Computed values

ordered SnPtS₃.₅Te₀.₅ (#8), point defect V_S[0] (site 1 of 5), relative to the pure elements, supercell of 24 atoms; r²SCAN; formation energy E_f: 1.7 eV
Al₄RuNbTi₂ (#47), point defect W_Nb, on 1 of 4 sublattice sites; BLYP; near-Fermi-level density of states (DOS, window half-width ≈ 0.4 eV): 0.654 states/eV per atom
Y2GaSi2 (Immm), (100) surface, 6.0 Å film; SCAN+rVV10; electron work function: 3.6 eV
calcium titanate (#148); HSE12s; theoretical largest Eg near the Fermi energy: 5.858 eV; theoretical HOMO-LUMO gap: 5.858 eV [expt.: CaTiO3 (Pnma): band gap 3.49 eV]
ordered OsSi₀.₅Ge₀.₅ (#4); r²SCAN; strong-absorption onset (α = 10 μm⁻¹): 1.145 eV; reflectivity at 589 nm: 46.42 %; index of refraction n for 589 nm light: 4.591; index of refraction n for 193 nm light: 3.301; k (193 nm): 2.419
YMg₂ (#141); HSE; near-Fermi-level density of states (DOS, window half-width ≈ 0.4 eV): 0.696 states/eV per atom
Cs4Cu3AgO4 (Fmm2); r2SCAN+D3(BJ); enthalpy of mixing ΔH_mix from the I4/mmm end members CsAgO and CsCuO: -0.430 meV atom⁻¹
W3MoS7Te (P3m1), As substituting for S (site 2 of 7), 1 in 28; HSE06+D3(BJ); theoretical HOMO-LUMO gap: 0.000 eV